Calculations on Ag in place of one W atom 1.2 Å below the Si-terminated tetragonal WSi2(112) surface (Ag relaxes off the site) with RPBE on rescaled rev-vdW-DF2 geometries (remark: the same calculation in rev-vdW-DF2 missed its lab check on pure metals) yield a substitution energy of Ag for W relative to bulk Ag and bulk W of 2.22 eV and a solute segregation energy (zero at the corresponding site 5.1 Å deep, negative where this site is more stable) of -1.02 eV. With HSE06, we obtain for fluorine substituting for oxygen in amorphous indium gallium zinc oxide (In:Ga:Zn = 2:3:1) (remark: a learned potential made the glass; not checked against measurements; some of its traps are shallow in r2SCAN, and may ionise in a larger cell) a σ of ε(+1/-1) over sites of 0.40 eV. Calculations on AlH2(acac)* → AlH2* + acac* on Mo(110) (acac: acetylacetonate) with RPBE//rev-vdW-DF2 (remark: this method puts whole depositions too far uphill) yield a reaction energy for separately adsorbed reactants and products of 0.00 eV. Calculations on gaseous PdF2 with PBE0-D3(BJ) (remark: spin-orbit coupling is treated only roughly; a ground state's spin is unsure) yield an electric dipole moment of 0.00 D, an E(HOMO) of -8.83 eV, a calculated HOMO–LUMO gap of 3.34 eV, a ZPE of 9.4 kJ/mol, an entropy at 298 K and standard pressure of 268 J/(mol K) and a harmonic vibrational frequency of the most intense IR band of 675 cm⁻¹. With scalar-relativistic r2SCAN, we obtain for the K–La pair (neutral atoms, isolated) (lowest electronic state found, relative to the separate atoms) (remark: not checked against measurements; r2SCAN's free La atom has a configuration that isn't the lowest in CCSD(T)) a pair interaction energy at an interatomic distance of 1.6 Å of 21.84 eV, a pair interaction energy at an interatomic distance of 1.8 Å of 11.46 eV, a pair interaction energy at an interatomic distance of 2 Å of 5.836 eV, a pair interaction energy at an interatomic distance of 2.2 Å of 2.813 eV, a pair interaction energy at an interatomic distance of 2.4 Å of 1.268 eV and a pair interaction energy at an interatomic distance of 2.6 Å of 0.469 eV. With B2GP-PLYP-D3(BJ)//ωB97X-D3(BJ), we obtain for gaseous Nb(OH)2⁺ (triplet, cation of: dihydroxoniobium) (remark: the singlet is spin-contaminated, so the true gap is probably about twice this) a S–T gap E_singlet − E_triplet (without ZPVE) of 0.24 eV. With r2SCAN, we obtain for In2O3 (Ia-3) with Sb on 3.12% of the In sites (9.5×10²⁰ cm⁻³) (periodic array of neutral dopants, site beside 6 O, at the undoped r2SCAN lattice, site symmetry -3, no spin-orbit coupling) (remark: not checked against measurements; another form is close in energy, and other methods may prefer it) a change in energy with doping of the lowest level arising from valence band edge splitting of -0.353 eV, a VBM spectral weight (lowest split component) of 9 %, a dopant-induced energy shift of the second-lowest-lying state split from the valence-band edge of -0.034 eV and a spectral weight (SW) of the second lowest of the levels split from the top of the valence band of 85 %. Calculations on tetrakis(dimethylamido)hafnium adsorbed on a full inhibitor layer of trichloro(propyl)silane (bound by Si(nPr)Cl3 → SiC3H7* + 3 Cl*; 1.3 per nm²), less one molecule per cell, on bare tungsten(110) (1.48 nm² cell, gas at 10 Pa) with transition-state theory on r2SCAN+rVV10 (remark: not checked against measurements; the inhibitors move aside, over an unknown barrier; with estimated vibrations) yield a log₁₀ of the equilibrium fractional surface coverage of the undissociated molecule at 250 °C, reactions excluded of 0.0. With DD-PBE0 on HSE06 geometries, we obtain for an O interstitial complexed with Ga-site Al (O_i–Al_Ga) in β-Ga2O3 (charge +1, spin 1/2, on the Ga site with 6 O at a mean 2.00 Å, about C1 symmetry, nucleus: O with 3 Ga at 1.89 to 2.09 Å and 1 Al at 1.96 Å, 2.54 Å from the atom with the most spin) an isotropic ¹⁷O HFCC of -2.79 MHz, an anisotropic ¹⁷O hyperfine coupling constant b (A∥ = a + 2b) of -2.66 MHz, a CQ(¹⁷O) of -2.84 MHz and an atomic spin population (Voronoi partitioning) of 0.012 electrons. With r2SCAN on HSE06 geometries, we obtain for Si-site Ge complexed with Si-site B (Ge_Si–B_Si) in alpha-quartz SiO2 (P3221) (charge 0, spin 1/2, about C1 symmetry, nucleus: Si with 4 O at 1.61 to 1.62 Å, 3.92 Å from the atom with the most spin) (remark: the isotropic part lacks core polarization) an isotropic part of the ²⁹Si hyperfine tensor of 1.03 MHz and a silicon-29 dipolar hyperfine coupling constant (A∥ − A_iso)/2 of -0.24 MHz. With LAK on r2SCAN geometries, we obtain for an O atom (bonded to 2 Ga and 2 Zn; 3.61 Å from the defect) at interstitial H (charge -1; as a hydroxyl; nearest metals Ga at 2.4 Å, Ga at 2.4 Å, Ga at 2.5 Å, In at 2.7 Å and In at 2.9 Å) in a-InGaZnO (In:Ga:Zn = 1:4:1) (remark: such values missed their lab check; a learned potential made the glass; metals trap two of the electrons, and in HSE06 such forms are almost never as stable as charge +1; includes a lasting rearrangement of the glass) a ¹⁷O C_Q of 2.68 MHz. Calculations on an O atom (bonded to 4 Zn; 2.99 Å from the defect) at an O vacancy holding one H (charge +1; as H on metal; the missing O was bonded to 4 Zn; nearest metals Zn at 1.9 Å, Zn at 2.0 Å, Zn at 2.0 Å, Zn at 2.8 Å and Zn at 3.1 Å) in In-Zn-O in the amorphous phase (In:Zn at. ratio 1:5) with r2SCAN (remark: not checked against measurements; a learned potential made the glass; without the cell's charged background, about 0.2 eV higher per unit of positive charge; with the core hole its sign may differ) yield a ΔEB(O 1s, initial state) with respect to the pristine-film O average of 0.17 eV and a defect-induced initial-state shift in the O 1s binding energy of the same atom of 0.00 eV.